Computed values

With r²SCAN ΔSCF, we obtain for the (B_Ga–Sc_Ga) defect complex in GaN (charge 0, atom: N with 1 B at 1.61 Å, 2 Ga at 1.98 Å and 1 Sc at 2.10 Å, 1.6 Å from the defect) (remark: such values missed their lab check) a ΔBE(N 1s) vs. defect-free bulk of -0.25 eV, an initial-state contribution to the N 1s core-level shift relative to the perfect crystal of -0.36 eV and a screening contribution to the N 1s binding-energy shift with respect to the pristine crystal of 0.11 eV.
With r²SCAN ΔSCF, we obtain for Be on Ga's site next to O on As's site in zinc-blende GaAs (F-43m) (charge 0, atom: As with 1 Be at 2.21 Å and 3 Ga at 2.45 to 2.46 Å, 2.2 Å from the defect) (remark: such values missed their lab check; one k-point can split like atoms by about 0.3 eV) a ΔBE(As 3d) vs. defect-free bulk of -0.17 eV, an initial-state contribution to the As 3d core-level shift relative to the perfect crystal of -0.24 eV and a screening contribution to the As 3d binding-energy shift with respect to the pristine crystal of 0.07 eV.
With HSE06 hybrid DFT, we obtain for vanadium diffusing interstitially in alpha-quartz GeO2 (path: the lowest for long-range travel along one line, charge +2) (remark: a rival form or path lies close; the supercell may bias an open shell's anisotropy; not checked against measurements) a lowest principal value of the migration dipole tensor, P_saddle − ⟨P_ground⟩ with the ground state averaged over its orientations (positive when it dilates the lattice) of -1.4 eV, an intermediate principal value of the saddle-point elastic dipole tensor relative to the orientation-averaged ground state (positive = expansive) of -0.3 eV and a maximum eigenvalue of the elastic dipole difference P_saddle − ⟨P_gs⟩, with ⟨ ⟩ the average over orientations (positive = expansive) of 3.3 eV.
Calculations on a short-circuited V(001)/PbZr0.5Ti0.5O3(001)/V(001) capacitor with a tetragonal P4mm film (17 cation planes thick, ending in PbO, ordered alloy, bcc V strained to fit the film, single domain) with PBEsol on r²SCAN+rVV10 geometries (remark: the same calculation in HSE06 missed its lab check; the electrode is strained by up to 5.3%; an interface reacted) yield a conduction-band offset from the electrode Fermi level (P away from the interface) of 0.74 eV, an electron injection barrier at the electrode to which the polarization points of 0.42 eV, a φ_Bp at the interface where P points from the electrode into the film of 1.65 eV and a Φ_p (P pointing toward the interface) of 1.98 eV.